crystal & system & functional & remark & energy change from the bare film (per HF taken up, negative if favorable) [eV] \\
\hline
slab model of the antipolar orthorhombic Pbca Hf0.5Zr0.5O2 (010) surface (free-standing, 6 cation layers) & indices in the a, b, c = 10.0, 5.2, 5.1 Å setting, Hf/Zr alternating plane by plane, after adsorption of 2 HF per side per 51 Å² cell & PBEsol on r2SCAN+rVV10 geometries & not checked against measurements; the bare film is only metastable & -2.476 \\